First-principles data

| Formula | Symmetry | Functional | Result |
|---|---|---|---|
| Sr4SbTe2Br | I4/mmm | r2SCAN+rVV10 | average Bader volume of Sr 21.0 Å³; average Bader volume of Sb 57.4 Å³; average Bader volume of Te 53.6 Å³; average Bader volume of Br 42.3 Å³ |
| Cs3Ba4C3O9F5 | P6_3mc | r2SCAN | average Bader volume of Cs 35.8 Å³; average Bader volume of Ba 23.4 Å³; average Bader volume of C 3.2 Å³; average Bader volume of O 15.8 Å³; average Bader volume of F 17.1 Å³ |